When magnesium metavanadate (space group C2/m) (at 4 GPa) is calculated with PET-MAD-S 1.6 (machine-learned potential), the direction-averaged lattice contribution to the thermal conductivity at 300 K is 5.670 W/(m K) and the lattice thermal conductivity (κxx + κyy + κzz)/3 at 300 K with one isotope per element is 5.685 W/(m K). We ran PET-OMat-S+D3(BJ) (machine-learned potential) on silver zinc indium selenide (AgZn2InSe4) (space group I-42m) (-1.5% biaxial strain in the (001) plane) and found that its atomic volume is 24.9 Å^3/atom. We ran evGW0@PBEsol on cadmium titanium tungsten oxide (CdTiWO6) (space group P312) and found that its theoretical lowest direct bandgap is 4.604 eV. We ran DFT-LDA on the Ba-Al-Sn compound BaAl2Sn2 (space group I4/mmm) and found that its electronic density of states near the Fermi level (within about 0.2 eV) is 0.317 states/eV per atom. We ran WC on rhombohedral BTO (remark: doubtful: it includes the strain energy of another functional's geometry) and found that its ΔHf is -3.39 eV atom⁻¹. Experiment gives BaTiO3 (P4mm) a formation enthalpy of -3.448 eV/atom (298 K). We ran r²SCAN on Ga2Al2N3P (space group Cmm2) (+1% biaxial strain in the (001) plane) (remark: without LO-TO splitting) and found that its ω_max(Γ) is 606 1/cm. When the Ta-Nb-Pt compound Ta2NbPt (space group Fm-3m) is calculated with SevenNet-0 (machine-learned potential), the bulk modulus K is 214 GPa. When A15 V3Al is calculated with HSE, the electronic density of states near the Fermi level (within about 0.2 eV) is 0.676 states/eV per atom, the degree of spin polarisation around EF is -59.27 % and the largest local magnetic moment (spin contribution) is 0.556 Bohr magnetons.